{"compound": "oxygen interstitial in low-density a-InGaZnO4 with a density of 5.53 g cm⁻³", "system": "at a site where it rests at charge 0 as a peroxide ion, with O bonded to Zn at 2.06 Å, Ga at 2.23 Å, In at 2.43 Å, and O bonded to Zn at 2.03 Å, In at 2.19 Å", "method": "HISS", "remark": "a learned potential made the glass; not checked against measurements, and a related check on crystals missed; a single hole may be bound too weakly; one site in one model", "effective correlation energy U [eV]": 0.50}